The Mg_Al–Va_Al complex in sapphire (alumina) (charge -1, spin 1/2, about C1 symmetry, nucleus: O with 3 Al at 1.82 to 1.94 Å and 1 Mg at 1.94 Å, 2.69 Å from the atom with the most spin) was studied in hybrid DFT (HSE06) (remark: the ground state is unsure), where its principal ¹⁷O hyperfine value (smallest in size) equals 0.16 MHz, its principal ¹⁷O hyperfine value (middle in size) equals 0.21 MHz, its principal ¹⁷O hyperfine value (largest in size) equals -9.47 MHz and its core-polarization part of the isotropic ¹⁷O hyperfine coupling equals 2.34 MHz. Within LAK + Boltzmann transport with a constant mean free path, cubic Pd16S7 (palladium sulfide) (I-43m) (geometry optimized at the r²SCAN level) (remark: not checked against measurements) is found to have a transverse orbital magnetoresistance Δρ/ρ (averaged over three axes, with field times mean free path at 100 T nm) of 2.7 %, a transverse orbital magnetoresistance Δρ/ρ (averaged over three axes, with field times mean free path at 1000 T nm) of 66 %, a longitudinal orbital magnetoresistance Δρ/ρ (averaged over three axes, with field times mean free path at 100 T nm) of 1.7 % and a longitudinal orbital magnetoresistance Δρ/ρ (averaged over three axes, with field times mean free path at 1000 T nm) of 29 %. the elementary step CH2CHCCH2* + O* → CH2CCHCH* + OH* on Rh(111) was studied in harmonic transition-state theory on rev-vdW-DF2 (remark: this method missed its lab check on barriers), where its log10 of the forward rate constant in s⁻¹ (200 °C, per site at unit coverages) equals -0.6, its log10 of the forward rate constant in s⁻¹ (300 °C, per site at unit coverages) equals 1.9, its log10 of the forward rate constant in s⁻¹ (400 °C, per site at unit coverages) equals 3.6 and its log10 of the backward rate constant in s⁻¹ (300 °C, per site at unit coverages) equals 2.9. Within LAK on r2SCAN geometries, an O atom (bonded to 1 In and 3 Zn; 3.40 Å from the defect) at an O vacancy holding one H (charge +1; as H on metal; the missing O was bonded to 1 In, 1 Ga and 2 Zn; nearest metals Ga at 1.9 Å, Zn at 2.0 Å, Zn at 2.4 Å, In at 2.8 Å and Zn at 3.6 Å) in amorphous InGaZnO_x (In/Ga/Zn molar ratio 1/3/6) (remark: such values missed their lab check; a learned potential made the glass) is found to have a quadrupole coupling C_Q of ¹⁷O of 3.48 MHz. interstitial hydrogen in amorphous indium zinc oxide (In:Zn = 1:5) (150-atom cell, configuration 3, Fermi energy at the conduction band edge, ½H2 reference) was studied in DD-PBE0 (remark: a learned potential made the glass; not checked against measurements; includes a lasting rearrangement of the glass), where its formation energy at the most stable site (charge -1, as a hydroxyl beside two trapped electrons) equals -0.50 eV. Within transition-state theory on rev-vdW-DF2//r2SCAN+rVV10, the reaction N-H* + AlHMe2 → N-AlHMe* + CH4 (AlHMe2 = hydridodimethylaluminium) on a-Si3N4 with 4.3 NH2/nm² and 4.3 NH/nm² (surface cell area 1.16 nm², p = 10 Pa) (remark: this method missed its lab check on sticking probabilities; a higher saddle may lie on the way; its edge-sharing tetrahedra may be unusually reactive; one patch of a glass that a learned potential made; the slab has a lower form; with estimated vibrations) is found to have a log10 of the net rate per site in s⁻¹, ignoring competing reactions (150 °C) of 0.7, a log10 of the net rate per site in s⁻¹, ignoring competing reactions (250 °C) of 3.0, a log10 of the net rate per site in s⁻¹, ignoring competing reactions (350 °C) of 3.0 and a log10 of the net rate per site in s⁻¹, ignoring competing reactions (450 °C) of 2.4. Within r2SCAN-D4//ωB97X-D3(BJ), electron-attachment-induced ligand dissociation of gaseous SiH2(py) into SiH2⁻ and py (py: pyridine) (remark: not checked against measurements) is found to have a thermochemical threshold energy at 0 K of 0.16 eV. Within r2SCAN ΔSCF on r2SCAN+rVV10 geometries, a C atom (bonded to 3 H and C) of intact adsorbed acetic acid on clean Si-Co-Si trilayer-terminated CoSi2(111) (surface concentration Γ = 0.91 nm⁻²) (remark: not checked against measurements; at best metastable, as a reacted form is lower) is found to have an initial-state part of the C 1s shift (relative to C bonded to 3 H and C in gaseous AcOH, after adding the adsorbate-free surface's work function) of 1.79 eV. the surface reaction Si2Cl6(ads) → SiCl2SiCl3(ads) + Cl(ads) on Ni/Si-terminated NiSi(111) with 2.6 Si adatoms per nm² (simulation cell of 1.16 nm² in the surface plane) was studied in optB88-vdW//rev-vdW-DF2 (remark: the same calculation in rev-vdW-DF2 missed its lab check on clean surfaces' barriers), where its activation barrier from the adsorbed reactant equals 0.41 eV, its reverse activation barrier from the separately adsorbed products equals 1.33 eV and its energy of the transition state relative to the gas-phase reactant equals -0.29 eV. SiH3(NiPr2) on fluorinated β-Ga2O3(010) (2.9 terminal F and 8.7 bridging F per nm²) (adsorbed without dissociation, 0.73/nm²) was studied in RPBE-D3//r2SCAN+rVV10 (remark: not checked against measurements; the surface is metastable, as it has a lower form; at best metastable, as a reacted form is lower in r2SCAN+rVV10), where its adsorption energy (negative if bound) equals -1.16 eV. Within PBEsol on r2SCAN+rVV10 geometries, perovskite-phase SrTiO3 with 1 magnesium and 1 tungsten co-substituted for titanium in every 4 formula units (zero-stress geometry in P-1, lowest-energy atomic arrangement found, axes chosen so that a_pc ≤ b_pc ≤ c_pc) (remark: not checked against measurements; its symmetry isn't settled) is found to have a mean Born effective charge of O along a of -2.80 e, a mean Born effective charge of O along b of -2.80 e and a mean Born effective charge of O along c of -2.83 e. Within transition-state theory on r2SCAN+rVV10 (no better than guessing on published processes), the initial uptake of Hf(NO3)4 with no inhibitor on bare Mo(110) versus amorphous SiO2 with 4.1 OH per nm² (precursor at 10 Pa) (remark: this method missed its lab check on sticking probabilities; first steps on ideal surfaces, not a film's selectivity; one patch of a glass that a learned potential made; the limits are for a further step that takes 1 s or no time; the slab has a lower form; this approach missed its lab check on selectivity; uptake on Mo(110) may be too high) is found to have a lower limit of log10 of the uptake rate on Mo(110) over that on SiO2 (150 °C) of 0.0 and a upper limit of log10 of the uptake rate on Mo(110) over that on SiO2 (150 °C) of 1.8.